Calculated properties

At the DFT-r2SCAN level, amorphous InGaZnO4 (remark: a learned potential made the glass) shows a fraction of O atoms with coordination number 2 of 0 %, a fraction of O atoms with coordination number 3 of 48 %, a fraction of O atoms with coordination number 4 of 51 % and a fraction of O atoms with coordination number 5 of 1 %.
According to DFT-r2SCAN, amorphous InGaZnO with metal composition In:Ga:Zn = 4:2:3 in atomic ratio (remark: a learned potential made the glass) has a fraction of O atoms with coordination number 2 of 0 %, a fraction of O atoms with coordination number 3 of 43 %, a fraction of O atoms with coordination number 4 of 57 % and a fraction of O atoms with coordination number 5 of 0 %.
At the DFT-r2SCAN level, amorphous indium-tin oxide with a cation ratio of In:Sn = 5:1 (remark: a learned potential made the glass; not checked against measurements) shows a fraction of O atoms with coordination number 2 of 0 %, a fraction of O atoms with coordination number 3 of 41 %, a fraction of O atoms with coordination number 4 of 58 % and a fraction of O atoms with coordination number 5 of 1 %.
At the DFT-r2SCAN level, amorphous InGaZnO with metal composition In:Ga:Zn = 3:2:1 in atomic ratio (remark: a learned potential made the glass) shows a fraction of O atoms with coordination number 2 of 0 %, a fraction of O atoms with coordination number 3 of 50 %, a fraction of O atoms with coordination number 4 of 49 % and a fraction of O atoms with coordination number 5 of 1 %.
According to DFT-r2SCAN, amorphous indium-hafnium oxide with a cation ratio of In:Hf = 5:1 (remark: a learned potential made the glass; not checked against measurements) has a fraction of O atoms with coordination number 2 of 0 %, a fraction of O atoms with coordination number 3 of 34 %, a fraction of O atoms with coordination number 4 of 65 % and a fraction of O atoms with coordination number 5 of 1 %.